- Mn2Ga2Se5, free-standing 2D crystal: HSE06 hybrid DFT (remark: not the ground state) ionization potential 4.5 eV
- LaYOs4 (space group F-43m), 1 + 1 superlattice: HSE06 hybrid DFT calculated band gap 0.0 eV
- HfNbCS (space group P-6m2): HSE06 hybrid DFT calculated band gap 0.0 eV
- TiCo2Rh (space group P4/mmm): HSE06 hybrid DFT density of states within about 0.4 eV of the Fermi level 0.537 states/eV per atom
- MnFeIr4Co2 (space group No. 47), (2,2) superlattice: r2SCAN+rVV10 (remark: not the ground state; doubtful) net magnetic moment 1.0 μB per atom
- TiMoSe2Te2 (space group No. 156): PBEsol+DMFT largest lasting moment of a d shell in the paramagnet 0.138 μB, largest instantaneous moment of a d shell 1.793 μB, mass enhancement of the quasiparticles 1.133
- CdHgO2 (space group Pmma), 1 + 1 superlattice: r2SCAN+D3(BJ) mean distance from Cd to its 2 nearest neighbours 2.369 Å
- B19 WIr: DFT-LDA density of states within about 0.4 eV of the Fermi level 0.646 states/eV per atom
- ordered Hf0.5Zr0.5NiSiGe (space group No. 6), (2,2) superlattice: HSE06 hybrid DFT density of states within about 0.4 eV of the Fermi level 0.439 states/eV per atom
- Mg2Pd3Au3 (space group No. 11), (2,2) superlattice: DFT (PBEsol) volume 16 Å³ per atom
- Gd2B3C2 (space group No. 65): HISS calculated band gap 0.0 eV
- ZnCdTaN3 (space group No. 8), (1,1) superlattice: DD-PBE0 calculated band gap 2.6 eV
- B2 PdAl (space group Pm-3m): r2SCAN meta-GGA formation energy -0.9 eV per atom [experiment: PdAl (phase not stated): formation enthalpy = -39 kcal/mol, or -0.846 eV/atom (298 K)]
- HfMoTa2O8 (space group No. 10), (2,2) superlattice: DFT-LDA (remark: doubtful: it includes the strain energy of another functional's geometry) formation energy -2.9 eV per atom
- CoCuAuNi2 (space group No. 99), (1,1) superlattice: HSE06 hybrid DFT calculated band gap 0.0 eV
- Ca2Eu2As2O (space group No. 139), (1,1) superlattice: DFT (PBEsol) volume 23 Å³ per atom
- Hf3Au (space group No. 123): RPA@r2SCAN formation energy -0.3 eV per atom
- Sc4Hf2TlIn (space group No. 123), (3,3) superlattice: r2SCAN meta-GGA density 7.755 g/cm³, mean distance to the nearest neighbour 3.128 Å, lattice constant a 3.308 Å, lattice constant c 50.26 Å, mean distance from In to its 12 nearest neighbours 3.175 Å, mean distance from Tl to its 12 nearest neighbours 3.186 Å
- Ti2Zn3Rh3 (space group No. 166), (1,1) superlattice: DFT (PBEsol) formation energy -0.4 eV per atom
- A-type lutetium oxide: HSE06 hybrid DFT density 10.33 g/cm³, mean distance to the nearest neighbour 2.224 Å, lattice constant a 3.576 Å, lattice constant c 5.778 Å, mean distance from Lu to its 7 nearest neighbours 2.328 Å [experiment: Lu2O3 (Ia-3): density = 9.4 g/cm³ (powder)]
- VPdIr2Pt2 (space group No. 8), (2,2) superlattice: r2SCAN+SOC (remark: doubtful: it includes the strain energy of another functional's geometry) formation energy -0.2 eV per atom
- Mo2W2Ir2PtAg (space group No. 25), (1,1) superlattice: DFT (PBEsol) formation energy -0.1 eV per atom
- WC-type tantalum carbide: RPA@r2SCAN formation energy -0.3 eV per atom [experiment: TaC (NaCl type, Fm-3m): formation enthalpy = -34.2 kcal/mol, or -0.742 eV/atom (298 K)]
- NdSeF (space group No. 129): DFT (PBEsol) volume 19 Å³ per atom
- VFe2Ni2 (space group No. 12): DFT (PBEsol) (remark: not the ground state; doubtful) volume 11 Å³ per atom
- ordered Ba2Zn0.5Cd0.5 (space group No. 129), (2,2) superlattice: DFT (PBEsol) volume 42 Å³ per atom
- chalcopyrite copper indium sulfide (space group No. 122): r2SCAN meta-GGA density 4.738 g/cm³, mean distance to the nearest neighbour 2.357 Å, lattice constant a 5.525 Å, lattice constant c 11.14 Å, mean distance from S to its 4 nearest neighbours 2.402 Å [experiment: density = 4.75 g/cm³ (chalcopyrite), a = 5.528, c = 11.08 Å (chalcopyrite, 298 K)]
- ordered Hf0.5Ti0.5Cl3 (space group No. 162): HSE06+D3(BJ) (remark: doubtful) largest spin moment on one atom 0.002 μB
- ordered Zr0.5Ti0.5S2 (space group No. 10): r2SCAN+D3(BJ) mean distance from S to its 3 nearest neighbours 2.492 Å
- In4SbAs2P (space group Cm), 1 + 1 superlattice: LAK formation energy -0.4 eV per atom
- Ti2PSe2, sheet, two layers, parallel, Se over Se: rVV10 density of states within about 0.2 eV of the Fermi level 0.422 states/eV per atom, binding energy of the two layers 0.353 J/m²
- L12 MnNi3 (space group No. 221): OFR2 (remark: doubtful: it includes the strain energy of another functional's geometry) formation energy -0.1 eV per atom